DFT results

tetragonal SrHfIr2Al (No. 119) by SevenNet-0 (machine-learned potential) → lowest zone-center optical phonon frequency (negative if imaginary) 72.71 cm-1
orthorhombic La3Pd (No. 62) by SevenNet-l3i5 (machine-learned potential) → lowest zone-center optical phonon frequency (negative if imaginary) 28.66 cm-1
monoclinic VAlO3 (No. 11) by PET-OMat-S (machine-learned potential) (remark: not the ground state) → lowest zone-center optical phonon frequency (negative if imaginary) 179.7 cm-1
Co2PtPd (P4/nmm) by SevenNet-l3i5 (machine-learned potential) → lowest zone-center optical phonon frequency (negative if imaginary) 53.93 cm-1
rhombohedral MgSc2Au4In (No. 166) by DFT (PBEsol) → lowest zone-center optical phonon frequency (negative if imaginary) 54.42 cm-1
tetragonal Mn8Co (No. 139) by MEAM (force field) (remark: not the ground state) → lowest zone-center optical phonon frequency (negative if imaginary) 122.2 cm-1
CdHg4Se3Te2 (Imm2) by PET-OMat-S (machine-learned potential) → lowest zone-center optical phonon frequency (negative if imaginary) 18.75 cm-1
rhombohedral CaIr2RhAl4 (No. 166) by DFT (PBEsol) → lowest zone-center optical phonon frequency (negative if imaginary) 88.09 cm-1
Ga2GeS (I-42d) by DFT (PBEsol) → lowest zone-center optical phonon frequency (negative if imaginary) 69.77 cm-1
tetragonal In2AsBi (No. 122) by SevenNet-l3i5 (machine-learned potential) → lowest zone-center optical phonon frequency (negative if imaginary) 27.99 cm-1
MnNiSn (F-43m) by SevenNet-0 (machine-learned potential) → lowest zone-center optical phonon frequency (negative if imaginary) 163.0 cm-1
monoclinic Co3PtNi2 (No. 12) by PET-OMat-S (machine-learned potential) → lowest zone-center optical phonon frequency (negative if imaginary) 108.6 cm-1
Co2Pt2NiAl (C2/m) by DFT (PBEsol) → lowest zone-center optical phonon frequency (negative if imaginary) 102.0 cm-1
rhombohedral CaLaAsSe (No. 160) by SevenNet-l3i5 (machine-learned potential) → lowest zone-center optical phonon frequency (negative if imaginary) 90.48 cm-1
SrCaHgAs2 (Cmc21) by DFT (PBEsol) → lowest zone-center optical phonon frequency (negative if imaginary) 46.82 cm-1
monoclinic RbCl2F (No. 8) by DFT (PBEsol) → lowest zone-center optical phonon frequency (negative if imaginary) 57.74 cm-1